{"formula": "monoclinic Ge2 Ir1 Ni1", "sg": "P2₁/m, no. 11", "xc": "r2SCAN+rVV10", "magnetic moment [μ_B/atom]": 0.00}
{"formula": "tetragonal Be1 Cd1 Te4 Zn2", "sg": "P4̄2m, no. 111", "xc": "r2SCAN+rVV10", "magnetic moment [μ_B/atom]": 0.00}
{"formula": "monoclinic Cs1 Mg1 Si1 Te3", "sg": "C2/m, no. 12", "xc": "r2SCAN+rVV10", "magnetic moment [μ_B/atom]": 0.00}
{"formula": "orthorhombic Ca1 O4 Ta2", "sg": "Pbcm, no. 57", "xc": "HSEsol", "magnetic moment [μ_B/atom]": 0.00}
{"formula": "orthorhombic Ge1 K1 O2 Te2 Ti4", "sg": "Amm2, no. 38", "xc": "r²SCAN", "magnetic moment [μ_B/atom]": 0.00}
{"formula": "A15 Nb3Al", "sg": "Pm-3n", "xc": "r²SCAN", "magnetic moment [μ_B/atom]": 0.00}
{"formula": "trigonal C2 Ti1 Zr2", "sg": "P3̄m1, no. 164", "xc": "r2SCAN+rVV10", "magnetic moment [μ_B/atom]": 0.00}
{"formula": "cubic Re1 Te3", "sg": "Im3̄, no. 204", "xc": "r2SCAN+rVV10", "magnetic moment [μ_B/atom]": 0.00}
{"formula": "orthorhombic Ba1 Ce1 Pd2", "sg": "Pmmn, no. 59", "xc": "r²SCAN", "remark": "the magnetic order is undecided", "magnetic moment [μ_B/atom]": 0.30}
{"formula": "rhombohedral Sb9 Te4", "sg": "R3̄m, no. 166", "xc": "optB88-vdW", "magnetic moment [μ_B/atom]": 0.00}
{"formula": "CsNaSr6Nb16O32", "sg": "Pm", "xc": "r²SCAN", "magnetic moment [μ_B/atom]": 0.00}
{"formula": "rhombohedral Cu31 Dy1 O48", "sg": "R3, no. 146", "xc": "HSE06", "remark": "4f moments left out; the magnetic order is undecided", "magnetic moment [μ_B/atom]": 0.03}
{"formula": "monoclinic Lu3 Nb3 O16 Sn1 W1", "sg": "P2, no. 3", "xc": "r²SCAN", "magnetic moment [μ_B/atom]": 0.00}
{"formula": "tetragonal Al6 Mn1 Ta1", "sg": "P4/mmm, no. 123", "xc": "r²SCAN", "magnetic moment [μ_B/atom]": 0.23}
{"formula": "rhombohedral Li2 Mg1 Ni2", "sg": "R3̄m, no. 166", "xc": "PBEsol", "magnetic moment [μ_B/atom]": 0.00}
{"formula": "orthorhombic O2 Ta3", "sg": "Aem2, no. 39", "xc": "r2SCAN+rVV10", "magnetic moment [μ_B/atom]": 0.00}
{"formula": "orthorhombic Mg1 Si1 Sm1", "sg": "Pnma, no. 62", "xc": "r²SCAN", "remark": "4f moments left out; the magnetic order is undecided", "magnetic moment [μ_B/atom]": 0.19}
{"formula": "tetragonal S4 Sc3", "sg": "I4/mmm, no. 139", "xc": "r²SCAN", "magnetic moment [μ_B/atom]": 0.00}
{"formula": "tetragonal B2 W3", "sg": "P4/mbm, no. 127", "xc": "r²SCAN", "magnetic moment [μ_B/atom]": 0.00}
{"formula": "trigonal Mo7 S14 Sb8", "sg": "P3, no. 143", "xc": "r2SCAN+rVV10", "magnetic moment [μ_B/atom]": 0.00}
{"formula": "tetragonal B1 H1 Ir1", "sg": "P4/nmm, no. 129", "xc": "r²SCAN", "magnetic moment [μ_B/atom]": 0.00}
{"formula": "monoclinic Ga15 N15 O1 Tc1", "sg": "Cm, no. 8", "xc": "r²SCAN", "magnetic moment [μ_B/atom]": 0.00}
{"formula": "hexagonal La2 Lu3 Na1", "sg": "P6̄m2, no. 187", "xc": "r²SCAN", "remark": "the magnetic order is undecided", "magnetic moment [μ_B/atom]": 0.11}
{"formula": "tetragonal Fe5 Sb1 Zn3", "sg": "I4/m, no. 87", "xc": "r²SCAN", "magnetic moment [μ_B/atom]": 1.49}